Calculated properties

r²SCAN+rVV10 gives a C atom (bonded to 3 F and C) of intact adsorbed CF3COOH on pristine (0001) facet of α-phase Al<sub>2</sub>O<sub>3</sub> (surface coverage 0.73 nm⁻²) (remark: at best metastable, as a reacted form is lower; a bond of the surface opens) a shortest C–F bond length of 1.30 Å, a maximum C–F bond length of 1.49 Å, a bonded C–C distance of 1.56 Å and a height relative to the topmost heavy atom of the surface before adsorption of 2.5 Å.